DFT results

[DFT-r2SCAN] rhombohedral CrTaC2 (space group R-3m), manganese incorporated on the chromium sublattice (Mn_Cr), with 25% manganese: density of states within about 0.4 eV of the Fermi level = 0.321 states/eV per atom, spin polarisation near the Fermi level = 14.87 %, net spin moment of the cell = 9.205 μB, largest spin moment on one atom = 2.692 μB
[DFT-PBEsol] Ca2PtGe2 (space group C2/m), neutral Ge-on-Pt antisite, 30-atom cell: density of states within about 0.4 eV of the Fermi level = 0.385 states/eV per atom
[SG4] cubic TaRu3B (space group Pm-3m), neutral ruthenium self-interstitial (Ru_i), 40-atom simulation cell: density of states within about 0.4 eV of the Fermi level = 0.426 states/eV per atom
[HSEsol] rhombohedral Hf2V3Pt (space group R-3m): density of states within about 0.4 eV of the Fermi level = 0.569 states/eV per atom
[TPSS] rhombohedral Ba2CaBiO6 (space group R-3): density of states within about 0.4 eV of the Fermi level = 0.821 states/eV per atom
[r2SCAN+rVV10] ScPd5Si (space group P4/mmm), In substituting for Si, 1 in 4: density of states within about 0.4 eV of the Fermi level = 0.249 states/eV per atom
[DFT-PBEsol] tetragonal Cs2TaClBr5 (space group I4mm), bismuth incorporated on the tantalum sublattice (Bi_Ta), 1 of 4 replaced: density of states within about 0.4 eV of the Fermi level = 0.602 states/eV per atom
[DFT-HSE06] monoclinic W3Si5C8 (space group Pm), neutral carbon vacancy defect (Vac_C) (site 8 of 8), 64-atom simulation cell: density of states within about 0.4 eV of the Fermi level = 0.231 states/eV per atom
[DFT-HSE06] cubic Sc3AlO (space group Pm-3m), neutral boron at an interstitial site (B_i), 40-atom simulation cell: density of states within about 0.4 eV of the Fermi level = 0.506 states/eV per atom
[DFT-HSE06] orthorhombic IrNi3Si2 (space group Pmc2_1): density of states within about 0.4 eV of the Fermi level = 0.182 states/eV per atom
[r2SCAN+D3(BJ)] orthorhombic TaNbMo2S8 (space group Pmm2), iron incorporated on the niobium sublattice (Fe_Nb), 1 of 4 replaced: density of states within about 0.4 eV of the Fermi level = 0.233 states/eV per atom
[DFT-HSE06] cubic YZrZn2 (space group Fm-3m), scandium incorporated on the yttrium sublattice (Sc_Y), 1 of 8 replaced: density of states within about 0.4 eV of the Fermi level = 0.669 states/eV per atom
[HSE12s] tetragonal Ti2Ni2Sn (space group P4_2/mnm), neutral tin vacancy defect (Vac_Sn), 40-atom simulation cell: density of states within about 0.4 eV of the Fermi level = 0.460 states/eV per atom
[DFT-r2SCAN] tetragonal V8Pd (space group I4/mmm): density of states within about 0.4 eV of the Fermi level = 1.081 states/eV per atom
[DFT-HSE06] La2Ir4AlSn3 (space group P-4m2), Ge substituting for Al, 1 in 4: density of states within about 0.4 eV of the Fermi level = 0.485 states/eV per atom
[DFT-PBEsol] monoclinic TiV2NbO8 (space group Pm) (remark: doubtful: the cell isn't fully relaxed): density of states within about 0.4 eV of the Fermi level = 0.371 states/eV per atom, spin polarisation near the Fermi level = 40.94 %, largest spin moment on one atom = 1.001 μB
[DFT (LDA)] orthorhombic Mo3B4 (space group Immm): density of states within about 0.4 eV of the Fermi level = 0.422 states/eV per atom
[DFT-PBEsol] AgInSn (space group F-43m) (remark: doubtful): density of states within about 0.4 eV of the Fermi level = 0.340 states/eV per atom
[DFT-r2SCAN] monoclinic ZrTi5C6 (space group C2/m): density of states within about 0.4 eV of the Fermi level = 0.140 states/eV per atom
[DFT-PBEsol] corundum-type V2O3 (space group R-3c): density of states within about 0.4 eV of the Fermi level = 0.513 states/eV per atom, spin polarisation near the Fermi level = 23.08 %, largest spin moment on one atom = 0.870 μB; vs experiment: ordered moment = 1.2 μB (for V)
[AM05] hexagonal Fe2B3 (space group P6_3/mmc), nickel incorporated on the iron sublattice (Ni_Fe), with 25% nickel: density of states within about 0.4 eV of the Fermi level = 0.399 states/eV per atom
[DFT-r2SCAN] hexagonal BaPtCu (space group P-6m2): density of states within about 0.4 eV of the Fermi level = 0.401 states/eV per atom
[r2SCAN+rVV10] tetragonal VRu2Si (space group P4/mmm), chromium incorporated on the vanadium sublattice (Cr_V), 1 of 8 replaced (remark: doubtful): density of states within about 0.4 eV of the Fermi level = 0.601 states/eV per atom, net spin moment of the cell = 8.262 μB
[AM05] α-Cr5Al8 (space group R3m), gallium incorporated on the aluminum sublattice (Ga_Al) (next to 9 Al and 3 Cr), 1 of 16 replaced: density of states within about 0.4 eV of the Fermi level = 0.872 states/eV per atom, spin polarisation near the Fermi level = -1.71 %, net spin moment of the cell = 4.458 μB, largest spin moment on one atom = 0.793 μB
[DFT-r2SCAN] orthorhombic Ti3Ga5 (space group Pmmm), neutral antisite gallium on the titanium sublattice (Ga_Ti) (next to 10 Ga and 2 Ti), 32-atom simulation cell: density of states within about 0.4 eV of the Fermi level = 0.458 states/eV per atom
[r2SCAN+SOC] NbO-type MoN, neutral nitrogen vacancy defect (Vac_N), 24-atom simulation cell: density of states within about 0.4 eV of the Fermi level = 0.430 states/eV per atom
[N12] B2 MnPd (space group Pm-3m), bismuth incorporated on the manganese sublattice (Bi_Mn), 1 of 16 replaced: density of states within about 0.4 eV of the Fermi level = 0.717 states/eV per atom, spin polarisation near the Fermi level = 0.28 %, net spin moment of the cell = 3.529 μB, largest spin moment on one atom = 3.707 μB
[DFT-r2SCAN] tetragonal CrPt6In (space group P4/mmm): density of states within about 0.4 eV of the Fermi level = 0.884 states/eV per atom, spin polarisation near the Fermi level = 38.24 %, largest spin moment on one atom = 3.098 μB
[DFT-HSE06] MgTi2Pd9 (space group P4/mmm): density of states within about 0.4 eV of the Fermi level = 0.359 states/eV per atom
[DFT-HSE06] Ti3Si2Ge4 (space group C2): density of states within about 0.4 eV of the Fermi level = 0.329 states/eV per atom, energy of mixing from TiSi2 and TiGe2 in the P6222 structure = 18.51 meV/atom
[r2SCAN+SOC] NiAs-type NbS, tellurium incorporated on the sulfur sublattice (Te_S), 1 of 18 replaced: density of states within about 0.4 eV of the Fermi level = 0.609 states/eV per atom
[DFT-HSE06] triclinic In3AsSb2 (space group P1), magnesium incorporated on the indium sublattice (Mg_In) (next to 3 As, 2 In and 1 Sb), 1 of 18 replaced (remark: doubtful): density of states within about 0.4 eV of the Fermi level = 0.285 states/eV per atom